DFT results

spinel Na2MoO4 | an optimally tuned hybrid with spin-orbit coupling | theoretical Eg 7.2 eV; vs observed: optical gap 4.57 eV (absorption edge from [F(R)hv]^2 plot, UV-Vis diffuse reflectance)
Y6Fe14Co8Al [Fm-3m] | r2SCAN meta-GGA | heat of formation -0.1 eV atom⁻¹
LiMnF3 [Pna21] | DFT (PBE) | total magnetic moment per atom 0.0 μ_B/atom
Cs5CuSe3 [P6_3/mmc] | DFT (PBE) | mean atomic volume 49 Å^3/atom
Ti2VB6 [P6/mmm] | r2SCAN meta-GGA | theoretical density 4.73 g/cc | decomposition energy (negative if stable) 8 meV/atom | cohesive energy per atom 6.68 eV atom⁻¹ | density of states at the Fermi energy 0.27 per eV per atom
NiRuSbO6 [P-42_1m] | r²SCAN+U | total magnetic moment per atom 0.0 μ_B/atom
KPdCrF6 [F-43m], transition: Curie | r²SCAN+U fit to orders, Monte Carlo | TC from Jij fitted to energies of spin configurations 159 K
GdCoSi2 [Cmcm] | r2SCAN meta-GGA | maximum local magnetic moment 7.08 Bohr magnetons | magnetic polarization J 0.00 T | absolute DOS spin polarization at EF 0.0 % | energy gain of the FM state over the most stable alternative spin configuration -12 meV per magnetic atom
CsHSO4 [P2_1] | an optimally tuned hybrid (PBE-based, with a spin-orbit correction) | theoretical energy difference ΔEg between the smallest direct and fundamental band gaps using the optimally tuned (OT) hybrid 0.00 eV
La2NiPtO6 [P2_1/c] | DFT (PBE) | heat of formation -2.1 eV atom⁻¹
NiVF6 [P-1] | r²SCAN+U | theoretical density 3.85 g/cc | decomposition energy (negative if stable) -20 meV/atom
Al2Se3 [Cc] | HSEsol | theoretical Eg 3.1 eV; vs observed: Al2Se3 (defect wurtzite, P63mc): band gap 3.1 eV (300 K)